Computed values

Compound, System, Method, Remark, log10 of the ratio of the uptake rate on Ru(0001) to that on AlN at 150 °C, log10 of the ratio of the uptake rate on Ru(0001) to that on AlN at 250 °C, log10 of the ratio of the uptake rate on Ru(0001) to that on AlN at 350 °C
"bare Ru(0001) versus AlN(0001), with NH2 on three in four of the top Al atoms and NH3 on the rest", "initial uptake of bis(ethylcyclopentadienyl)ruthenium after the inhibitor butanal (100 Pa; a full layer wherever it stays), precursor at 10 Pa", transition-state theory on rev-vdW-DF2//r2SCAN+rVV10 (no better than guessing on published processes), "this method missed its lab check on sticking probabilities; first steps on ideal surfaces, not a film's selectivity; this approach missed its lab check on selectivity; uptake on AlN is rough; uptake on Ru(0001) is rough", 22.8, 18.2, 15.1